First-principles data

| formula | space group | system | functional | ionization potential [eV] |
|---|---|---|---|---|
| TiTa3O6 | R-3 | (10-11) facet | r²SCAN+rVV10 | 4.40 |